Simulation summary

Q: What does MACE-MPA-0 (machine-learned potential) give for AuAl2Bi2 in C2/c?
A: The formation energy is 0.0 eV per atom.